Calculated properties

Within rev-vdW-DF2, SnGe₃S₂Se₆ (Pm) is found to have a ΔEf of -0.2 eV per atom.
Hg2Zn3S4Se (I-4m2) was studied in r²SCAN, where its ΔEf equals -0.7 eV per atom.
Within BEEF-vdW, K₃RbTl₄S₄ (P3m1) is found to have a ΔEf of -0.8 eV per atom.
Th3P4-type Zr₃N₄ was studied in LDA, where its ΔEf equals -2.0 eV per atom.
ZrSn3O8 (I-42m) was studied in PBEsol, where its ΔEf equals -2.1 eV per atom.
TaAlB₄ (P6/mmm) was studied in HSE06, where its ΔEf equals -0.4 eV per atom.
Within r²SCAN, ZnAlSiN₃ (P2₁) is found to have a ΔEf of -1.2 eV per atom.
Within PBEsol+D3, K₃ClI₂ (P3̄m1) is found to have a ΔEf of -2.0 eV per atom.